Computed values

According to r²SCAN, Ca2MgS3 in P-3m1, no. 164 has a formation energy of -2.2 eV/atom. At the HSE level, Ca4SeSF4 in Cmmm, no. 65 shows a formation energy of -3.3 eV/atom. According to r²SCAN, AlGa2NAs2 in Imm2, no. 44 has a formation energy of -0.4 eV/atom. According to GGA-PBEsol, TiGeO4 in I-4m2, no. 119 has a formation energy of -2.4 eV/atom. At the GAM level, ScInAl2N4 in R3m, no. 160 shows a formation energy of -0.2 eV/atom. According to r²SCAN+D3(BJ), Na2PbI4 in Cmmm has a formation energy of -1.4 eV/atom. According to r²SCAN, TaW2Mo2 in I4/mmm has a formation energy of -0.1 eV/atom. According to LAK, InGaAl2Sb4 in P-4m2, no. 115 has a formation energy of -0.3 eV/atom. According to SevenNet-0 (machine-learned potential), Zn2AlIn3O8 in R-3m has a formation energy of -1.8 eV/atom. According to HSE, MgCdB4C4 in P2/m (remark: doubtful: it includes the strain energy of another functional's geometry) has a formation energy of 0.0 eV/atom. At the r²SCAN+D3(BJ)-ATM level, KCuS in Cmcm, no. 63 shows a formation energy of -0.9 eV/atom. According to BEEF-vdW, LaV2CoIr in Cmcm, no. 63 has a formation energy of -0.3 eV/atom.